Computed values

CoNi4 [I4/m, tetragonal] by MACE-MPA-0 (machine-learned potential) -> G_Hill 106.0 GPa, E_VRH 273.9 GPa, stiffness matrix element C11 337.7 GPa, stiffness matrix element C12 148.1 GPa, stiffness matrix element C13 174.1 GPa, stiffness matrix element C33 305.8 GPa
Mg3PdGa2Al3 [P-62m, hexagonal] by PET-MAD-S 1.6 (machine-learned potential) -> G_Hill 29.26 GPa, E_VRH 76.91 GPa, stiffness matrix element C11 107.1 GPa, stiffness matrix element C12 36.23 GPa, stiffness matrix element C13 61.60 GPa, stiffness matrix element C33 89.44 GPa
MgAu2Al [Fm-3m, cubic] by PET-OMAD-S (machine-learned potential) -> G_Hill 24.69 GPa, E_VRH 68.66 GPa, stiffness matrix element C11 117.7 GPa, stiffness matrix element C12 97.83 GPa, stiffness matrix element C44 44.68 GPa, Poisson's ratio νH in the Hill approximation 0.390
Cs5AuAsP [R-3m], R-3m order with 100% unlike pairs by SevenNet-0 (machine-learned potential) -> G_Hill 4.31 GPa, E_VRH 11.86 GPa, maximum zone-centre phonon frequency ω_max of the modelled cell 322.5 cm⁻¹, relative energy E_rel (reference: R3m ordering) 7.002 meV atom⁻¹, Poisson's ratio νH in the Hill approximation 0.377, vL (polycrystal) 2.127 km/s
RuPd2Si4 [R-3m, rhombohedral] by MACE-MPA-0 (machine-learned potential) -> G_Hill 21.27 GPa, E_VRH 60.90 GPa, stiffness matrix element C11 146.8 GPa, stiffness matrix element C12 144.4 GPa, stiffness matrix element C13 126.5 GPa, stiffness matrix element C33 283.7 GPa
V2Ni3Pd3 [Fmmm, orthorhombic] by MACE-MPA-0 (machine-learned potential) -> G_Hill 99.66 GPa, E_VRH 255.0 GPa, Poisson's ratio νH in the Hill approximation 0.279, vL (polycrystal) 5.901 km/s, transverse elastic wave velocity in the polycrystal 3.265 km/s, Debye temperature derived from elastic moduli 457.6 K
Sr2Pd4As3Sb [P-4m2] by PET-MAD-S 1.6 (machine-learned potential) -> G_Hill 27.97 GPa, E_VRH 76.00 GPa, stiffness matrix element C11 128.9 GPa, stiffness matrix element C12 53.73 GPa, stiffness matrix element C13 80.74 GPa, stiffness matrix element C33 123.2 GPa
RbRhSe2 [R-3m, rhombohedral] by PET-OMat-S (machine-learned potential) -> G_Hill 26.89 GPa, E_VRH 68.33 GPa, stiffness matrix element C11 105.1 GPa, stiffness matrix element C12 27.99 GPa, stiffness matrix element C13 30.57 GPa, stiffness matrix element C33 66.86 GPa
V2CrRh9 [P4/mmm, tetragonal], on the lattice of V2CrCo9 by MACE-MPA-0 (machine-learned potential) -> G_Hill 288.1 GPa, E_VRH 769.9 GPa, stiffness matrix element C11 1069 GPa, stiffness matrix element C12 643.5 GPa, stiffness matrix element C13 642.4 GPa, stiffness matrix element C33 1063 GPa
ScAgIn2 [Fm-3m] by LDA -> G_Hill 20.14 GPa, E_VRH 55.84 GPa, stiffness matrix element C11 104.2 GPa, stiffness matrix element C12 70.32 GPa, stiffness matrix element C44 22.64 GPa, Poisson's ratio νH in the Hill approximation 0.386
Cd3STe2 [Imm2, orthorhombic] by PET-OMAD-S (machine-learned potential) -> G_Hill 14.68 GPa, E_VRH 39.74 GPa, Poisson's ratio νH in the Hill approximation 0.354, vL (polycrystal) 3.395 km/s, transverse elastic wave velocity in the polycrystal 1.616 km/s, Debye temperature derived from elastic moduli 172.7 K
PbB2S4 [I422, tetragonal] by r2SCAN -> G_Hill 28.56 GPa, E_VRH 72.52 GPa, stiffness matrix element C11 77.64 GPa, stiffness matrix element C12 35.40 GPa, stiffness matrix element C13 23.81 GPa